First-principles data

When antipolar Pbca-Hf0.5Zr0.5O2 with 6.25% of the host cations replaced by cerium (ε_xx = ε_yy = -3% referred to the polar phase's (001) plane, this phase's own lowest-energy orientation, one SQS realization, Hf15Zr15Ce2O64) is calculated with r2SCAN+rVV10, the average Bader charge per Ce atom is 2.41 e, the average Bader charge per Hf atom is 2.73 e, the average Bader charge per Zr atom is 2.69 e and the average Bader charge per O atom is -1.34 e.